DFT results

1. Pd2B (Pnnm), (110) face, 10.4 Å film: r²SCAN+SOC DOS near E_F (about ±0.2 eV) 0.271 states/eV per atom
2. ordered Hg0.5Zn0.5SnSb2 (I-4): PBEsol heat of formation 0.02 eV/atom